Computed values

crystal	space group	functional	remark	E_mix (ref. ZrPtSi2 and ZrPtGe2, both Pmn21) [meV/atom]
ZrPtSiGe	Pmn21	optB88-vdW	doubtful: it includes the strain energy of another functional's geometry	4.216